reaction RuCp(CO)2* → Ru(CO)2* + (Cp)* on Ru(10-11); r2SCAN+rVV10//rev-vdW-DF2 (remark: the same calculation in rev-vdW-DF2 missed its lab check; a much lower path may exist; DFT didn't follow the whole path); E<sub>TS</sub> − E<sub>IS</sub>, with the adsorbed reactant as initial state: 1.60 eV
gas-phase MoCl<sub>5</sub>···Al(C<sub>2</sub>H<sub>5</sub>)<sub>3</sub> adduct formed prior to ligand exchange to Mo(C<sub>2</sub>H<sub>5</sub>)Cl<sub>4</sub> and Al(C<sub>2</sub>H<sub>5</sub>)<sub>2</sub>Cl, spin doublet; ωB97X-D3(BJ); Al-Cl bond distance (bond that forms during the reaction): 2.57 angstrom; aluminum-chlorine bond order from Mayer analysis for the bond that the reaction forms: 0.28
ZnO(0001) (wurtzite, hydroxylated, 5.6 bridging OH per nm²), reaction O-H* + O-ZnMe* → (O)2Zn* + CH4 (later ligand exchange; following O-H* + ZnMe2 → O-ZnMe* + CH4; the grafted Zn is bonded to one O and one OH of the surface), 1.08 nm² supercell; transition-state theory on HSE06-D3(BJ)//r2SCAN+rVV10 (remark: r2SCAN+rVV10 missed its lab check on barriers; may be largely strain; the polar slab has an unscreened field); log10 of the first-order rate constant for barrier crossing in 1/s at 100 °C: -9.0; log10 of the first-order rate constant for barrier crossing in 1/s at 200 °C: -4.6; log10 of the first-order rate constant for barrier crossing in 1/s at 300 °C: -1.7; log10 of the first-order rate constant for barrier crossing in 1/s at 400 °C: 0.3
Si<sub>2</sub>H<sub>6</sub>/β-Si<sub>3</sub>N<sub>4</sub>(0001) adsorption system, bare surface, coverage 0.67 per nm², reacted: split into SiH2 (on N and Si), H (on Si) and SiH3 (on N and Si), 1 Si-H and 1 Si-Si bonds opened; r2SCAN+rVV10 (remark: not checked against measurements; the surface is metastable, as it has a lower form; other products may be lower); E<sub>ads</sub> for reactive adsorption from the gas phase (negative if exothermic): -6.78 eV
fragmentation of an isolated Sc(OAc)<sub>3</sub> molecule into Sc(OAc)<sub>2</sub>⁻ and OAc upon electron attachment; PBE0-D3(BJ)//ωB97X-D3(BJ) (remark: not checked against measurements); thermochemical threshold at 0 K: 5.52 eV
vapor-phase conversion of SiF<sub>4</sub> and BCl<sub>3</sub> into SiClF<sub>3</sub> and BCl<sub>2</sub>F by exchange of ligands; ωB97X-D3(BJ); Si–Cl internuclear separation for the new bond in the first-listed product: 2.00 angstrom; Si-Cl Mayer BO (bond formed, product 1): 1.28; q_Si (Hirshfeld, product 1): 0.59 e; new B–F bond length in the second product: 1.32 angstrom; Mayer bond order (MBO) of the newly formed B–F bond in the second product: 1.27; partial atomic charge of boron in the second product (Hirshfeld method): 0.25 e
product complex of the gas-phase ligand exchange Zr(N(CH3)2)4 + AlCl3 → Zr(N(CH3)2)3Cl + Al(N(CH3)2)Cl2, singlet state; ωB97X-D3(BJ); Zr-N internuclear distance for the bond broken in going from reactants to products: 2.37 angstrom; zirconium-nitrogen bond order from Mayer analysis for the bond that the reaction breaks: 0.40; Al-Cl internuclear distance for the bond broken in going from reactants to products: 4.81 angstrom; aluminum-chlorine bond order from Mayer analysis for the bond that the reaction breaks: 0.00; Zr-Cl bond distance (bond that forms during the reaction): 2.44 angstrom; zirconium-chlorine bond order from Mayer analysis for the bond that the reaction forms: 1.02
monoclinic hafnia (space group P2<sub>1</sub>/c), titanium–nitrogen defect pair (Ti<sub>Hf</sub>–N<sub>O</sub>), charge +2, spin 1/2, on the O site with 3 Hf at a mean 2.08 Å, about C1 symmetry, nucleus: O with 1 N at 1.37 Å, 2 Hf at 2.23 to 2.26 Å and 1 Ti at 2.26 Å, 1.37 Å from the atom with the most spin; r2SCAN on HSE06 geometries (remark: in a test radical the isotropic part was over 25% off the all-electron value); isotropic hyperfine parameter a for ¹⁷O: -22.0 MHz; ¹⁷O anisotropic hfi parameter (A∥ − a)/2: -19.5 MHz
abstraction reaction SiH<sub>2</sub>I<sub>2</sub> + GeH<sub>3</sub> → SiH<sub>2</sub>I + GeH<sub>3</sub>I in the gas phase; ωB97X-D3(BJ); Δ<sub>r</sub>S(298 K, 1 bar): 10.6 J/(mol K); ΔZPVE from reactants to products: 1.9 kJ/mol
vapor-phase conversion of CuI and TiCl<sub>4</sub> into CuCl and TiCl<sub>3</sub>I by exchange of ligands; collision-limit rate theory on ωB97M-V//ωB97X-D3(BJ) (remark: not checked against measurements; no saddle was found, and the real rate may be far lower; one step's saddle wasn't found in DFT); log10 P<sub>rxn</sub> per collision (upper limit, 100 °C, high-P limit): -7.2; log10 P<sub>rxn</sub> per collision (upper limit, 200 °C, high-P limit): -5.6; log10 P<sub>rxn</sub> per collision (upper limit, 300 °C, high-P limit): -4.6; log10 P<sub>rxn</sub> per collision (upper limit, 400 °C, high-P limit): -3.8
α-aluminum oxide, yttrium–yttrium defect pair (Y<sub>Al</sub>–Y<sub>Al</sub>), charge -1, spin 1/2, about C1 symmetry, nucleus: O with 2 Al at 1.79 to 1.94 Å and 2 Y at 2.08 to 2.18 Å, 2.08 Å from the atom with the most spin; HSE06 hybrid DFT; principal component of A(¹⁷O) with the smallest absolute value: 2.68 MHz; ¹⁷O principal hyperfine coupling constant (middle by magnitude): 3.65 MHz; ¹⁷O HFC principal value A<sub>ii</sub> (greatest in magnitude): -7.90 MHz; A<sub>iso</sub>^core(¹⁷O): 1.29 MHz
carbon (C) (space group Fd-3m), substitutional magnesium, neutral defect with 2 unpaired electrons, concentration 1 × 10²⁰ cm⁻³; r2SCAN + T-matrix and Boltzmann transport (remark: this method missed its lab check; leaves out scattering by the defect's spin or reorientation; rough, as its spin state depends on the k-points; rough, as a distortion around the defect is nearly unstable; sensitive to a small gap between the defect's levels); lattice thermal conductivity at room temperature with a boundary scattering length of 20 nm: 54.8 W m-1 K-1; lattice thermal conductivity at room temperature with a boundary scattering length of 100 nm: 122 W m-1 K-1; lattice thermal conductivity at room temperature with a boundary scattering length of 1000 nm: 189 W m-1 K-1
diamond (space group Fd-3m) doped with 0.781 at.% substitutional boron on carbon sites (1.4×10²¹ atoms/cm³), neutral dopants in a periodic supercell, undoped r2SCAN lattice parameters, without SOC; r2SCAN meta-GGA (remark: not checked against measurements); E<sub>V</sub> − E<sub>F</sub> (undoped host with the same number of holes in jellium): 0.342 eV
Si<sub>0.5</sub>Ge<sub>0.5</sub>(100) with each dimer bearing OH at its Si end and H at its Ge end, on alternating sides from dimer to dimer along the row, band of the rock of CH3 bonded to Si (mixed with the antisymmetric Si-C stretch of CH3 bonded to Si; the 2nd highest in wavenumber of 3 such; 2 modes per cell) at the reacting site after the step O-H* + SiMe3(NMe2) → O-SiMe3* + HNMe2, cell area 1.2 nm²; DFT (PBEsol) (remark: not checked against measurements; one random arrangement of the alloy; the product may have lower forms); out-of-plane IR intensity per cell: 6.7 km/mol
vitreous ZrSiO<sub>4</sub>, one Ne atom, at rest in the deepest energy well of a single cell, centered 2.82 Å from the closest atom of the undisturbed matrix, with a closest contact of 2.83 Å between Ne and O; r2SCAN+rVV10 (remark: a learned potential made the glass); highest harmonic eigenfrequency of the guest with the glass immobilised: 100 cm⁻¹; 2nd highest guest harmonic frequency in the frozen-host approximation: 80 cm⁻¹; 3rd highest harmonic frequency of the guest (host atoms fixed): 50 cm⁻¹
pristine Co(0001) slab, band of the Co-C stretch of CH bonded to two C and Co (mixed with the motion of the slab's own bonds; one mode per cell) at the reacting site after the step aniline → NHPh* + H* (aniline dissociates at a bond to H), cell area 0.8 nm²; r2SCAN+rVV10 (remark: the product may have lower forms); average length of the stretching bonds: 2.035 angstrom; longitudinal interatomic force constant (Cartesian IFC) of the bond: 5.3 eV/Å²; assigned motion's contribution to the vibrational band: 20 %
Al<sub>3</sub>GaP<sub>4</sub> (space group P-43m), gallium-site potassium, chemically ordered alloy; HSE06 hybrid DFT (remark: a further charge may be stable); upper limit of the stable charge-state range: 1 e; q<sub>min</sub> (lowest stable charge state): -2 e
Ti migration along the N-terminated Ir(111)/TiN(111) coincidence interface, lattices matched 16:13 by surface cells, in-plane rotation 13.9°, TiN lattice strained to fit by 0.8% and 0.8%; RPBE (remark: the same calculation in r2SCAN missed its lab check; an idealized interface); Arrhenius activation energy for diffusion along [-101], including any point-defect formation term: 2.19 eV; Arrhenius activation energy for diffusion along [1-21], including any point-defect formation term: 2.19 eV; activation energy in the easiest direction minus the bulk value: -1.97 eV; ΔQ + E<sub>seg</sub> for the direction of lowest activation energy, with ΔQ = Q<sub>gb</sub> − Q<sub>bulk</sub>: -3.16 eV
vapor-phase conversion of IrCl(CO)<sub>3</sub> and Si<sub>2</sub>H<sub>6</sub> into IrH(CO)<sub>3</sub> and SiH<sub>3</sub>SiH<sub>2</sub>Cl by exchange of ligands; transition-state theory with Eckart tunneling on ωB97M-V//ωB97X-D3(BJ) (remark: not checked against measurements); base-10 logarithm of the limiting high-pressure rate constant k<sub>∞</sub> in cm³ molecule⁻¹ s⁻¹ at 100 °C: -19.8; base-10 logarithm of the limiting high-pressure rate constant k<sub>∞</sub> in cm³ molecule⁻¹ s⁻¹ at 200 °C: -18.8; base-10 logarithm of the limiting high-pressure rate constant k<sub>∞</sub> in cm³ molecule⁻¹ s⁻¹ at 300 °C: -18.1; base-10 logarithm of the limiting high-pressure rate constant k<sub>∞</sub> in cm³ molecule⁻¹ s⁻¹ at 400 °C: -17.6
MgSe<sub>2</sub>Zn (space group P-4m2), zinc-site iron, chemically ordered alloy; r2SCAN+rVV10; QTAIM charge of the Fe atom with the defect in the +1 charge state: 1.15 e; QTAIM charge of the Fe atom with the defect in the 0 charge state: 0.99 e
β-phase Ga<sub>2</sub>O<sub>3</sub> (C2/m) doped on O sites to S/(S + O) = 1.11 at.% (6.3×10²⁰ S atoms/cm³), dopants neutral and periodically arranged, site beside 3 Ga, 1 of which tetrahedral, cell fixed at undoped r2SCAN, no SOC; LAK on r2SCAN geometries (remark: not checked against measurements); free carriers per dopant in the host bands: 0.00
gas-phase protolysis Ru(C2H5)Cp(CO)2 + HBr → RuCpBr(CO)2 + C2H6; r2SCAN-D4//ωB97X-D3(BJ) (remark: the same calculation in ωB97M-V missed its lab check on transition metals' reaction enthalpies); ΔH<sub>rxn</sub> at 298 K: -113.9 kJ/mol
α-cristobalite SiO2(101) with 4.9 single silanols per nm², reaction Ga-O-H* + SiMe3(NMe2) → Ga-O-SiMe3* + HNMe2 (next cycle's ligand exchange; following O-H* + GaMe3 → O-GaMe2* + CH4 and then O-GaMe2* + H2O → O-GaMe(OH)* + CH4 and then O-GaMe(OH)* + H2O → O-Ga(OH)2* + CH4; the grafted Ga is bonded to one O and one OH of the surface), 1.63 nm² cell; r2SCAN+rVV10 (remark: the starting surface has a lower form); final length of the Si-O bond formed in the reaction: 1.66 angstrom; final length of the H-O bond formed in the reaction: 0.98 angstrom
vitreous Al<sub>3</sub>O<sub>3</sub>N, reaction Al-O + H2 → Al-H + H-O of one molecule with one Al-O bond, for a single 1.74 Å bond selected for its low transition-state energy, attacked Al coordinated by 3 O and 1 N, leaving O by 3 Al at 117° and 126° to that bond; rev-vdW-DF2 on r2SCAN+rVV10 geometries (remark: not checked against measurements; a learned potential made the glass; the search is unsure in glasses with a metal); encounter complex energy relative to the infinitely separated molecule and glass: 0.67 eV
one Se atom on free-standing graphene with a divacancy whose 4 rim atoms each carry one H; transition-state theory on RPBE-D3(0) on r2SCAN+rVV10 geometries (remark: not checked against measurements; the atom probably desorbs more easily than it passes; rough, by a factor of ten or more; no tunnelling); base-10 logarithm of the through-sheet barrier-crossing rate in s⁻¹ (from the landing position, 25 °C): -24.5; base-10 logarithm of the through-sheet barrier-crossing rate in s⁻¹ (from the landing position, 400 °C): -4.1
Al<sub>3</sub>Ni<sub>2</sub> (space group P-3m1), aluminum-site calcium, most stable of the symmetry-inequivalent sites, chemical-potential limits from the pure elements or the onset of spontaneous vacancies, other compounds neglected; optB86b-vdW on r2SCAN geometries (remark: not checked against measurements); solution energy of Ca under Ni-rich conditions, relative to bulk Ca: 1.20 eV; solution energy of Ca under Al-rich conditions, relative to bulk Ca: 2.23 eV
amorphous Al2O3 on amorphous In3GaZn2O8, Al atom (bonded to 3 O at 1.81 to 1.84 Å and 1 Al at 2.77 Å; 1.5 Å from the defect's centre; 2.0 Å into the amorphous Al2O3 from the interface) at an O vacancy (charge 0; 2.1 Å into the amorphous Al2O3 from the interface) in a stack; r2SCAN ΔSCF on HSE06 geometries (remark: atoms' shifts narrowly missed their lab check; one small model of the interface; the frozen core made Al's shifts 12% off in test molecules); Al 2p BE shift (reference: mean peak position inside the amorphous Al<sub>2</sub>O<sub>3</sub>, defect absent): -0.83 eV
amorphous In-Ga oxide (In:Ga = 1:1), In atom (bonded to 6 O at 2.05 to 2.35 Å), defect-free, quenched sample 6; HSE06 on r2SCAN geometries (remark: such values missed their lab check, which had only other elements; a learned potential made the glass); ¹¹⁵In nuclear quadrupole coupling constant (C_Q): 295 MHz
the gas-phase dissociative ionization e⁻ + AlCl2(StBu) → AlCl2 + StBu⁺ (rearranged) + 2 e⁻; CCSD(T)//ωB97X-D3(BJ) (remark: not checked against measurements); thermochemical threshold at 0 K: 10.34 eV
gas-phase abstraction W((CH3)3CN)2(N(CH3)2)2 + CH3 → W((CH3)3CN)2(CH3NCH2)(N(CH3)2) + CH4; PBE0-D3(BJ)//ωB97X-D3(BJ) (remark: the same calculation in ωB97M-V missed its lab check on activation energies); activation enthalpy at 298 K relative to the separated reactants on the doublet surface: 16.1 kJ/mol
[Ag(C<sub>2</sub>H<sub>3</sub>N<sub>3</sub>)<sub>2</sub>]+ in aqueous media, linear, singlet, ligand bound by 2 ring N, protonated at ring N ×2; ligand, in any protonation state: 1,2,4-triazole; ωB97M-V/SMD//B3LYP-D4 with no outer waters; Wiberg index of the bond between silver and the ligand's endocyclic nitrogen: 0.28
2H-WSe2 (space group P63/mmc), P on Se's site next to Ta on W's site, 2H polytype, at the measured lattice, charge 0, Cs symmetry, local vibrational mode: the 2nd highest of 3; r2SCAN meta-GGA; fractional contribution of the defect's phosphorus atom to the kinetic energy of the mode: 0.88; fraction of the mode's kinetic energy on a W atom 2.38 Å from the defect's P atom: 0.07; fraction of the mode's kinetic energy on a W atom 2.37 Å from the defect's P atom: 0.03; polar angle θ of the displacement relative to c (defect P): 87 deg